HSE06 run on (100)-oriented AlZn7 surface in No. 139, 3.9 Å thick film finished: E_vac − EF = 4.04 eV
PET-OMat-S (machine-learned potential) run on Co2Zn2Ga in P4/mbm finished: volume per atom = 13.5 Å³/atom
HSE12 run on (010)-oriented Ga5P4Sb surface in No. 8, 3.9 Å thick film finished: calculated bandgap energy = 2.68 eV
HSE06+D3(BJ) run on NbW2MoSe8 in Cm, neutral Se vacancy (site 7 of 8), 24-atom cell finished: D(E) averaged from about 0.4 eV below to about 0.4 eV above EF = 0.082 states/eV per atom
MVS run on LaO2 in C2/m, (010) surface, 10.2 Å film finished: E_vac − E_VBM = 3.66 eV
r²SCAN run on (100)-oriented GaTi3N surface in No. 127, 11.3 Å thick film finished: D(E) averaged from about 0.2 eV below to about 0.2 eV above EF = 0.910 states/eV per atom
PBEsol run on (010)-oriented MoTa surface in No. 12, 9.0 Å thick film finished: surface energy γ = 2.95 J m-2
HSE06 run on Ir8Ru in No. 139 (remark: doubtful: it includes the strain energy of another functional's geometry) finished: ΔEf = -0.02 eV/atom
HSE06 run on PbRa2TeO6 in No. 225 finished: calculated widest DOS gap near the Fermi level EF = 2.728 eV, calculated HOMO-LUMO energy gap ΔEHL = 2.728 eV
r2SCAN+D3(BJ)-ATM run on Mg4Pt2Ga3 in C2/m, (001) surface, 10.9 Å film finished: surface energy γ = 1.21 J m-2
HISS run on VTiO4 in No. 11 (remark: doubtful) finished: calculated widest DOS gap near the Fermi level EF = 4.016 eV
SevenNet-0 (machine-learned potential) run on Sc3TeSe in No. 11 finished: frequency of the lowest Γ-point optical mode (negative values denote imaginary frequencies) = 42.21 1/cm
SevenNet-l3i5 (machine-learned potential) run on Ti2ZrAl4O12 in No. 148 finished: ΔEf = -3.03 eV/atom
r²SCAN run on ScZrTi2P2 in I4mm finished: D(E) averaged from about 0.4 eV below to about 0.4 eV above EF = 0.699 states/eV per atom
SevenNet-0 (machine-learned potential) run on Li2NbF6 in P-31m, (10-10) surface, 12.8 Å film finished: surface energy γ = 0.30 J m-2
SevenNet-0 (machine-learned potential) run on Zn3CuCdMgO6 in No. 143 finished: polycrystalline shear modulus in the Voigt-Reuss-Hill approximation = 28.20 GPa, modulus of elasticity (Hill average) = 78.58 GPa, frequency of the highest optical mode at Γ in the computed cell = 498.2 1/cm, ΔH_mix relative to MgCd2Zn3O6 (P31m) and MgCu2Zn3O6 (P31m) = 0.556 meV/atom, Poisson's ratio (Voigt–Reuss–Hill average) = 0.393, longitudinal sound velocity vl (polycrystalline) = 5.532 km/s